Crystal & Symmetry & System & Method & Ground-state partial charge on nitrogen from Bader analysis [e] \\
\hline
β-Si3N4 & P63/m & interstitial O next to interstitial O, charge -2, on the N site with 3 Si at 1.73 to 1.74 Å, atom: N with 1 N at 1.45 Å and 2 Si at 1.67 to 1.90 Å, part of the defect & r2SCAN & -1.45 \\